First-principles data

Ca replacing Ga at the 180° (10-10) DW in wurtzite-phase GaN, IDB* zigzag inversion boundary, net charge -1 on the defect, defect density on the wall 1 per 99 Å² by r2SCAN on r2SCAN+rVV10 geometries (remark: not checked against measurements; uncorrected for its images' field, which can attract the wall) => defect–domain-wall binding energy (positive = attractive) 0.195 eV, defect energy offset between the two domains, magnitude 0.000 eV
N-for-O substitution at the (010)-plane 180° ferroelectric domain wall in o-phase (Pca2_1) Hf0.5Zr0.5O2, with the tetragonal pattern reversed and the polar layers in register, which is locally Pbca, cations ordered in planes that alternate along c, at +1% biaxial strain across the polar axis, charge -1, defect at (0.25, 0.25, 0.25) of the non-polar parent's cell, 4-fold O site, one defect per 53 Å² of wall by r2SCAN on r2SCAN+rVV10 geometries (remark: not checked against measurements; uncorrected for its images' field, which can attract the wall) => defect–domain-wall binding energy (positive = attractive) 0.035 eV, defect energy offset between the two domains, magnitude 0.005 eV
polar orthorhombic Pca2₁ Hf0.5Zr0.5O2 with an O vacancy at the 180° domain wall on (100), tetragonal pattern: kept, polar layers: in register, cation order: alternating planes along c, defect charge: +2, position in nonpolar parent cell: (0.25, 0.75, 0.25), O site coordination: 3, wall area per defect: 51 Å² by r2SCAN on r2SCAN+rVV10 geometries (remark: not checked against measurements; the defect changes its form as the wall passes; a layer can be half reversed, so the wall's places are only nominal; the periodic cell distorts the wall's potential step; the wall slides freely from some places; the fixed cell favours places midway through a step; uncorrected for its images' field, which can attract the wall) => defect–domain-wall binding energy (positive = attractive) 0.750 eV
Ta in place of Hf paired with N in place of O at the 180° domain wall on (010) in polar orthorhombic (Pca21) HfO2, opposite sign of tetragonal distortion in the two domains, no polar-layer offset, local Pbca structure, defect of charge 0 at fractional coordinates (0, 0, 0) and (0.25, -0.25, -0.25) of the paraelectric parent, 3-coordinated oxygen site, wall area 53 Å² per defect by HSE06 on r2SCAN+rVV10 geometries (remark: not checked against measurements) => defect–domain-wall binding energy (positive = attractive) -0.005 eV, defect energy offset between the two domains, magnitude 0.451 eV
Li-site Yb at the (11-20) 180° domain boundary in R3c LiNbO3, Y wall, defect charged +2, at (0.25, 0.25, 0.25) of the rhombohedral cell of the unpolarized parent, 82 Å² of wall for each defect by HSE06 on r2SCAN+rVV10 geometries (remark: not checked against measurements; uncorrected for its images' field, which can attract the wall) => defect–domain-wall binding energy (positive = attractive) 0.027 eV, defect energy offset between the two domains, magnitude 0.002 eV
B replacing Al at the 180° (21-30) DW in wurtzite-phase AlN, wall: IDB*, kink spacing: 2½ cells, step: motion of these kinks, biaxial strain normal to polar axis: -2%, defect charge: 0, wall area per defect: 81 Å² by r2SCAN+rVV10 (remark: not checked against measurements) => defect–domain-wall binding energy (positive = attractive) 0.303 eV, defect energy offset between the two domains, magnitude 0.000 eV
Sc in place of Al paired with O in place of N at the 180° domain wall on (11-20) in wurtzite AlN, the armchair inversion boundary, charge +1, defect at (0.333, 0.667, 0) and (0.333, 0.667, -0.5) of the non-polar parent's cell, one defect per 107 Å² of wall by PBEsol on r2SCAN+rVV10 geometries (remark: not checked against measurements; uncorrected for its images' field, which can attract the wall) => defect–domain-wall binding energy (positive = attractive) 0.089 eV, defect energy offset between the two domains, magnitude 0.264 eV
polar orthorhombic Pca2₁ ZrO2 with an O vacancy at the 180° domain wall on (010), 0 charge state, 3-coordinated O site, defect position (0.25, 0.75, 0.25) in the nonpolar parent cell, 1 defect/54 Å² of wall, tetragonal mode changing sign across the wall with polar layers in register, local Pbca structure by HSE06 on r2SCAN+rVV10 geometries (remark: not checked against measurements) => defect–domain-wall binding energy (positive = attractive) 0.012 eV, defect energy offset between the two domains, magnitude 0.001 eV
Ta in place of Ti at the head-to-tail 90° domain wall on (101) in tetragonal PbTiO3, charge +1, defect at (0.5, 0.5, 0.5) of the non-polar parent's cell, one defect per 89 Å² of wall by PBEsol on r2SCAN+rVV10 geometries (remark: not checked against measurements; the periodic cell distorts the wall's potential step; uncorrected for its images' field, which can attract the wall) => defect–domain-wall binding energy (positive = attractive) 0.078 eV, defect energy offset between the two domains, magnitude 0.003 eV
C replacing N at the 180° (21-30) DW in wurtzite-phase AlN, stepped IDB* (a kink each 2½ cells), propagating through movement of those kinks, net defect charge -1, one defect in each 123 Å² of wall by HSE06 on r2SCAN+rVV10 geometries (remark: not checked against measurements; uncorrected for its images' field, which can attract the wall) => defect–domain-wall binding energy (positive = attractive) 0.012 eV, defect energy offset between the two domains, magnitude 0.000 eV
Al in place of Hf paired with a vacancy of O at the 180° domain wall on (010) in polar orthorhombic (Pca21) HfO2, with the tetragonal pattern kept and the polar layers in register, charge +1, defect at (0, 0, 0) and (-0.25, -0.25, 0.25) of the non-polar parent's cell, 3-fold O site, one defect per 53 Å² of wall by HSE06 on r2SCAN+rVV10 geometries (remark: not checked against measurements; the wall slides freely from some places; the wall is held partway through a step, so it depends on the defects' spacing; uncorrected for its images' field, which can attract the wall) => defect–domain-wall binding energy (positive = attractive) 1.059 eV
Li-site Nd at the (11-20) 180° domain boundary in R3c LiNbO3, Y wall, defect charged +2, at (0.25, 0.25, 0.25) of the rhombohedral cell of the unpolarized parent, 82 Å² of wall for each defect by r2SCAN+rVV10 (remark: not checked against measurements; uncorrected for its images' field, which can attract the wall) => defect–domain-wall binding energy (positive = attractive) 0.094 eV, defect energy offset between the two domains, magnitude 0.000 eV
Y_Hf–V_O pair at the 180° domain wall lying in the (010) plane of the polar o-phase (Pca2₁) of HfO2, opposite sign of tetragonal distortion in the two domains, no polar-layer offset, local Pbca structure, defect of charge +1 at fractional coordinates (0, 0, 0) and (0.25, -0.25, 0.25) of the paraelectric parent, 3-coordinated oxygen site, wall area 53 Å² per defect by PBEsol on r2SCAN+rVV10 geometries (remark: not checked against measurements; uncorrected for its images' field, which can attract the wall) => defect–domain-wall binding energy (positive = attractive) -0.028 eV, defect energy offset between the two domains, magnitude 0.196 eV
defect associate of a vacant Al site and O replacing N at the 180° (10-10) domain boundary in wurtzite-type AlN, zigzag 180° wall of IDB* type, supercell charge -2, defect coordinates (0.333, 0.667, 0), (-0.333, 0.333, 0) in the cell of the non-polar parent, A = 93 Å² per defect by HSE06 on r2SCAN+rVV10 geometries (remark: not checked against measurements; uncorrected for its images' field, which can attract the wall) => defect–domain-wall binding energy (positive = attractive) 0.634 eV, defect energy offset between the two domains, magnitude 0.000 eV
Mg replacing Ga at the 180° (10-10) DW in wurtzite-phase GaN, IDB* zigzag inversion boundary, net charge -1 on the defect, defect density on the wall 1 per 197 Å² by LDA on r2SCAN+rVV10 geometries (remark: not checked against measurements; uncorrected for its images' field, which can attract the wall) => defect–domain-wall binding energy (positive = attractive) 0.103 eV, defect energy offset between the two domains, magnitude 0.000 eV
Al vacancy at the 180° domain wall on (10-10) in wurtzite AlN, IDB* zigzag inversion boundary, net charge -3 on the defect, defect density on the wall 1 per 185 Å² by LDA on r2SCAN+rVV10 geometries (remark: not checked against measurements; uncorrected for its images' field, which can attract the wall) => defect–domain-wall binding energy (positive = attractive) 0.708 eV, defect energy offset between the two domains, magnitude 0.000 eV
proton bound to O at the 180° domain wall on (11-20) in R3c LiNbO3, Y wall, defect charged +1, at (0.625, 0.875, 0.25) of the rhombohedral cell of the unpolarized parent, 82 Å² of wall for each defect by r2SCAN+rVV10 (remark: not checked against measurements; uncorrected for its images' field, which can attract the wall) => defect–domain-wall binding energy (positive = attractive) 0.114 eV, defect energy offset between the two domains, magnitude 0.016 eV
Al replacing Zn at the 180° (10-10) DW in wurtzite-phase ZnO, IDB* zigzag inversion boundary, net charge +1 on the defect, defect density on the wall 1 per 101 Å² by r2SCAN+rVV10 (remark: not checked against measurements; uncorrected for its images' field, which can attract the wall) => defect–domain-wall binding energy (positive = attractive) 0.118 eV, defect energy offset between the two domains, magnitude 0.000 eV
La-for-Hf substitution at the (010)-plane 180° ferroelectric domain wall in o-phase (Pca2_1) Hf0.5Zr0.5O2, tetragonal pattern preserved, polar layers aligned, layered cation ordering alternating along c, charge state -1, defect at (0, 0, 0) in the nonpolar parent cell, one defect per 53 Å² of wall area by LDA on r2SCAN+rVV10 geometries (remark: not checked against measurements; the wall slides freely from some places; uncorrected for its images' field, which can attract the wall) => defect–domain-wall binding energy (positive = attractive) 0.256 eV
tetragonal PbTiO3 with an oxygen vacancy at a 180° domain wall on the (100) plane, a and b constrained to SrTiO3 substrate values, total defect charge q = +2, defect at x, y, z = (0.5, 0.5, 0) in the non-polar parent phase cell, one per 145 Å² of wall area by r2SCAN on r2SCAN+rVV10 geometries (remark: not checked against measurements; uncorrected for its images' field, which can attract the wall) => defect–domain-wall binding energy (positive = attractive) 0.333 eV, defect energy offset between the two domains, magnitude 0.001 eV
Y in place of Hf at the 180° domain wall on (100) in polar orthorhombic (Pca21) Hf0.5Zr0.5O2, with the tetragonal pattern kept and the polar layers in register, cations ordered in planes that alternate along c, charge -1, defect at (0, 0, 0) of the non-polar parent's cell, one defect per 51 Å² of wall by r2SCAN on r2SCAN+rVV10 geometries (remark: not checked against measurements; the two domains differ here, though by symmetry they shouldn't; the fixed cell favours places midway through a step; uncorrected for its images' field, which can attract the wall) => defect–domain-wall binding energy (positive = attractive) -0.039 eV
Zr-for-Hf substitution at the (010)-plane 180° ferroelectric domain wall in o-phase (Pca2_1) HfO2, with the tetragonal pattern kept and the polar layers in register, at +1% biaxial strain across the polar axis, charge 0, defect at (0, 0, 0) of the non-polar parent's cell, one defect per 53 Å² of wall by r2SCAN on r2SCAN+rVV10 geometries (remark: not checked against measurements) => defect–domain-wall binding energy (positive = attractive) 0.023 eV, defect energy offset between the two domains, magnitude 0.001 eV
positively charged hydrogen interstitial bound to O at the 180° domain wall on the (21-30) plane of wurtzite ZnO, stepped IDB* (a kink each 2½ cells), propagating through movement of those kinks, net defect charge +1, one defect in each 89 Å² of wall by r2SCAN on r2SCAN+rVV10 geometries (remark: not checked against measurements; the defect partly reverses its neighbours; uncorrected for its images' field, which can attract the wall) => defect–domain-wall binding energy (positive = attractive) 0.363 eV, defect energy offset between the two domains, magnitude 0.000 eV
Sc_Al–Sc_Al complex at the 180° (11-20) DW in wurtzite-phase AlN, armchair polarity inversion boundary, defect pair with q = 0 at (0.333, 0.667, 0) and (-0.667, -0.333, 0) in nonpolar parent coordinates, areal pair density 1/(107 Å²) by HSE06 on r2SCAN+rVV10 geometries (remark: not checked against measurements) => defect–domain-wall binding energy (positive = attractive) 0.036 eV, defect energy offset between the two domains, magnitude 0.000 eV